Task: estimate the GGA-PBEsol result for a (110)-oriented surface of Ni2AuSn (Fm-3m, No. 225) (4.3 Å film).
Answer: average nearest-neighbor distance ⟨d_NN⟩ 2.578 angstrom, slab thickness between the outermost nuclei 2.589 angstrom and shortest interatomic distance 2.572 angstrom

Q: What does PET-OMAD-S (machine-learned potential) give for TaWMoP3 (Cm, No. 8)?
A: The formation energy from the elements is -0.75 eV per atom.

Task: estimate the r²SCAN result for a neutral O vacancy in Ge2CO2 (I-4m2) (under -0.5% of biaxial strain in the (001) plane (on the ordered crystal's own axes), 25-atom cell, from the pure elements) (remark: doubtful: it includes the strain energy of another functional's geometry).
Answer: E_form 3.74 eV

Task: estimate the GGA-PBEsol result for a (110)-oriented surface of WGeSi (I4mm, No. 107) (6.9 Å film).
Answer: specific surface energy 2.21 J m⁻²

Task: estimate the GGA-PBE result for Li3Ag3Sn2 (Pmm2).
Answer: unit-cell parameter a 4.716 angstrom, cell length b 6.090 angstrom, cell parameter along the c axis 5.132 angstrom, volumetric mass density 6.555 g/cm3, average nearest-neighbor distance ⟨d_NN⟩ 2.909 angstrom and average distance from Li to its 12 nearest neighbors 2.964 angstrom

Q: What does LDA give for AlGaPAs (R3m, No. 160) (remark: doubtful: the cell and its end members may not have kept one structure)?
A: The energy relative to the composition-weighted average of Al2PAs and Ga2PAs in their R3m forms is 9.207 meV per atom.

Task: estimate the GGA-PBE result for the (100) surface of LaNiZnSi (Cmmm) (4.2 Å film).
Answer: specific surface energy 1.08 J m⁻²

Task: estimate the GGA-PBEsol result for a (11-20)-oriented surface of InGaN2 (R-3m, No. 166) (9.4 Å film).
Answer: workfunction 4.68 eV

Q: What does GGA-PBEsol give for a neutral H interstitial (H_{i}) in WAl12 (Im-3, No. 204) (26-atom cell)?
A: The maximum host-atom displacement Δr_max is 0.023 angstrom.

Task: estimate the rVV10 result for a nanosheet of β-InSe (P6_3/mmc, No. 194) (3 layers).
Answer: E_vac − E_VBM 5.61 eV

Task: estimate the rev-vdW-DF2 result for a nanosheet of Ge2SeTe (Pmc2_1, No. 26) (2 layers) (remark: doubtful: the cells may differ in a second way, such as a distortion that only some of them made, so their differences needn't come from the stated change).
Answer: cleavage energy 0.44 J m⁻²

Task: estimate the GGA-PBEsol result for the (010) surface of ScAl3N4 (Cm) (8.0 Å film).
Answer: specific surface energy 1.88 J m⁻²

Q: What does SevenNet-l3i5+D3(BJ) (machine-learned potential) give for a (001)-oriented surface of tetragonal gamma-LiAlO2 (9.4 Å film)?
A: The specific surface energy is 1.95 J m⁻².

Task: estimate the GGA-PBE result for a neutral Rb interstitial in RbNbO3 (P4mm) (30-atom cell, from the pure elements).
Answer: E_form 3.02 eV

Task: estimate the HSE result for a (10-10)-oriented slab of NbN (about 8 Å thick).
Answer: calculated bandgap energy 0.00 eV

Q: What does optB86b-vdW give for the (11-20) surface of BeZnO2 (P3m1) (5.9 Å film)?
A: The E_vac − E_VBM is 6.33 eV.

Task: estimate the GGA-PBEsol result for a (001)-oriented surface of CrB-type NiB (5.9 Å film).
Answer: specific surface energy 2.82 J m⁻²

Q: What does HSE06@PBE give for a (10-10)-oriented surface of 2H-AuAlO2 (P6_3/mmc, No. 194) (10.2 Å film)?
A: The E_vac − E_CBM is 4.19 eV.

Q: What does GGA-PBE give for Si substituting for Al in Ag2GaAlO4 (P-3m1) (1 in 4)?
A: The unit-cell parameter a is 2.954 angstrom, the cell parameter along the c axis is 12.68 angstrom, the average distance from the impurity site to the 6 nearest atoms is 1.860 angstrom and the per-atom volume change ΔV/V_0 is 0.388 %.

Task: estimate the r²SCAN result for the (110) surface of Heusler LiAg2In (Fm-3m) (7.1 Å film) (remark: doubtful: it includes the strain energy of another functional's geometry).
Answer: specific surface energy 0.82 J m⁻²

Q: What does rSCAN give for a neutral H interstitial (H_{i}) in body-centered cubic Nb (32-atom cell) (remark: doubtful)?
A: The average DOS within approximately ±0.4 eV of the Fermi level is 1.270 states/eV per atom.

Q: What does HSE06@PBE give for the (11-20) surface of K2ClI (R-3m) (4.5 Å film)?
A: The E_vac − E_CBM is 1.39 eV.

Task: estimate the GGA-PBEsol result for a (110)-oriented surface of MnCoPdNi (Pmm2, No. 25) (8.5 Å film).
Answer: average DOS within approximately ±0.2 eV of the Fermi level 0.977 states/eV per atom, spin polarisation near the Fermi level -52.60 % and maximum local spin moment 3.744 Bohr magnetons

Q: What does PBEsol0 give for Zn-site Cu (CuZn) in Mg3ZnO4 (P4/mmm, No. 123) (1 in 4) (remark: doubtful)?
A: The calculated maximum bandgap in the neighbourhood of the Fermi energy is 3.512 eV.